Formula & Method & Eckart tunneling factor at the highest transition state (100 °C) & Eckart tunneling factor at the highest transition state (200 °C) & Eckart tunneling factor at the highest transition state (300 °C) & Eckart tunneling factor at the highest transition state (400 °C) \\
\hline
bimolecular gas-phase exchange SiH(CH$_{3}$)$_{3}$ + GeH$_{4}$ → SiH$_{2}$(CH$_{3}$)$_{2}$ + GeH$_{3}$CH$_{3}$ & ωB97M-V//ωB97X-D3(BJ) & 1.2 & 1.1 & 1.1 & 1.1 \\
gas-phase oxidative addition Rh(EtCp)(CO) + CH3OH → RhH(CH3O)(EtCp)(CO) & ωB97M-V//ωB97X-D3(BJ) & 2.1 & 1.6 & 1.4 & 1.3 \\
formation of WO(HCOO)(OH)Cl$_{2}$ from WO$_{2}$Cl$_{2}$ and HCOOH via gas-phase addition & ωB97M-V//ωB97X-D3(BJ) & 1 & 1 & 1 & 1 \\
gas-phase addition Mo((CH3)3CN)2Cl2 + CH3OH → Mo((CH3)3CNH)((CH3)3CN)(CH3O)Cl2 & ωB97M-V//ωB97X-D3(BJ) & 4.5 & 2.4 & 1.8 & 1.5 \\